Compound	Functional	Remark	Reaction energy (each species adsorbed separately) [eV]
CH2CHC* → CHCHC* + H* on Ru(10-15)	optB88-vdW//rev-vdW-DF2	not checked against measurements	-0.28
the reaction MoO2I* → MoO2* + I* on Mo(321)	r²SCAN+rVV10//rev-vdW-DF2	this method puts whole depositions too far uphill	-0.99